According to r2SCAN, C substituting for O (C_O) in baddeleyite-type HfO₂ (charge +4, at a 3-fold site of O, C1 symmetry, atom: the defect's C, with 2 O and 2 Hf as neighbours) has an on-site force constant (stiffest axis, with all other atoms held) of 51.6 eV/Å², an on-site force constant (middle axis, with all other atoms held) of 43.2 eV/Å² and an on-site force constant (softest axis, with all other atoms held) of 11.9 eV/Å².
According to r2SCAN, C substituting for Si adjacent to Ti substituting for Si (C_Si–Ti_Si) in beta-Si₃N₄ in P6₃/m (charge -2, C1 symmetry, atom: the defect's C, with 3 N and 1 Ti as neighbours) (remark: the ground state's spin is unsure; the defect has a further local mode, which wasn't calculated; further local modes may be missing) has an on-site force constant (stiffest axis, with all other atoms held) of 33.4 eV/Å², an on-site force constant (middle axis, with all other atoms held) of 24.4 eV/Å² and an on-site force constant (softest axis, with all other atoms held) of 19.1 eV/Å².
According to r2SCAN, Be substituting for In adjacent to the H interstitial (Be_In–Hᵢ) in InP (charge 0, C3v symmetry, atom: the defect's Be, with 1 H and 3 P as neighbours) (remark: further local modes may be missing) has an on-site force constant (stiffest axis, with all other atoms held) of 8.50 eV/Å², an on-site force constant (middle axis, with all other atoms held) of 8.50 eV/Å² and an on-site force constant (softest axis, with all other atoms held) of 3.01 eV/Å².
According to r2SCAN, a Si vacancy adjacent to the H interstitial (V_Si–Hᵢ) in quartz (SiO₂) in P3₂21 (charge -1, C1 symmetry, atom: the defect's O, with 1 O and 1 Si as neighbours) (remark: may depend on the cell's size and k-points) has an on-site force constant (stiffest axis, with all other atoms held) of 32.8 eV/Å², an on-site force constant (middle axis, with all other atoms held) of 13.4 eV/Å² and an on-site force constant (softest axis, with all other atoms held) of 2.51 eV/Å².
According to r2SCAN, N on O's site next to N on O's site in InGaZnO4 in P2/m (Ga and Zn ordered in rows, charge +1, Ci but nearly C2h symmetry, atom: one of the defect's two N, with 1 N, 1 Ga and 2 Zn as neighbours) (remark: the defect has a further local mode, which wasn't calculated) has an on-site force constant (stiffest axis, with all other atoms held) of 32.0 eV/Å², an on-site force constant (middle axis, with all other atoms held) of 20.8 eV/Å² and an on-site force constant (softest axis, with all other atoms held) of 6.38 eV/Å².
According to r2SCAN, Si substituting for Zr adjacent to the H interstitial (Si_Zr–Hᵢ) in m-ZrO₂ (charge +1, C1 symmetry, atom: the defect's Si, with 4 O as neighbours) has an on-site force constant (stiffest axis, with all other atoms held) of 45.1 eV/Å², an on-site force constant (middle axis, with all other atoms held) of 43.9 eV/Å² and an on-site force constant (softest axis, with all other atoms held) of 32.5 eV/Å².
At the r2SCAN level, a substitutional Al dopant adjacent to the C interstitial (Al_Si–Cᵢ) in Si (charge -1, Cs symmetry, atom: the defect's C, with 3 Si as neighbours) shows an on-site force constant (stiffest axis, with all other atoms held) of 44.9 eV/Å², an on-site force constant (middle axis, with all other atoms held) of 20.5 eV/Å² and an on-site force constant (softest axis, with all other atoms held) of 1.53 eV/Å².
At the r2SCAN level, Al substituting for Si adjacent to B substituting for Si (Al_Si–B_Si) in 4H-SiC (4H polytype, charge 0, Cs symmetry, atom: the defect's B, with 3 C as neighbours) (remark: the structure may be metastable in r2SCAN) shows an on-site force constant (stiffest axis, with all other atoms held) of 24.0 eV/Å², an on-site force constant (middle axis, with all other atoms held) of 19.3 eV/Å² and an on-site force constant (softest axis, with all other atoms held) of 8.76 eV/Å².
According to r2SCAN, C substituting for Al adjacent to C substituting for Al (C_Al–C_Al) in sapphire (Al₂O₃) (charge +2, Ci symmetry, atom: one of the defect's two C, with 3 O as neighbours) has an on-site force constant (stiffest axis, with all other atoms held) of 74.2 eV/Å², an on-site force constant (middle axis, with all other atoms held) of 60.7 eV/Å² and an on-site force constant (softest axis, with all other atoms held) of 23.7 eV/Å².
According to r2SCAN, Sc substituting for Ga adjacent to the H interstitial (Sc_Ga–Hᵢ) in GaN (charge -1, Cs symmetry, atom: the defect's H, with 2 Ga and 1 Sc as neighbours) has an on-site force constant (stiffest axis, with all other atoms held) of 9.81 eV/Å², an on-site force constant (middle axis, with all other atoms held) of 6.73 eV/Å², an on-site force constant (softest axis, with all other atoms held) of 5.10 eV/Å² and a harmonic zero-point energy with H less that with D of 75 meV.
At the r2SCAN level, C on O's site next to C on O's site in beta-Ga2O3 in C2/m (charge -2, at a 3-fold site of O, Ci but nearly C2h symmetry, atom: one of the defect's two C, with 1 C and 3 Ga as neighbours) shows an on-site force constant (stiffest axis, with all other atoms held) of 27.3 eV/Å², an on-site force constant (middle axis, with all other atoms held) of 25.6 eV/Å² and an on-site force constant (softest axis, with all other atoms held) of 23.3 eV/Å².
According to r2SCAN, interstitial H next to interstitial H in zinc-blende SiGe in F-43m (an ordered alloy, charge 0, C2v symmetry, atom: one of the defect's two H, with 1 H as neighbours) has an on-site force constant (stiffest axis, with all other atoms held) of 29.0 eV/Å², an on-site force constant (middle axis, with all other atoms held) of 0.99 eV/Å², an on-site force constant (softest axis, with all other atoms held) of 0.74 eV/Å² and a harmonic zero-point energy with H less that with D of 53 meV.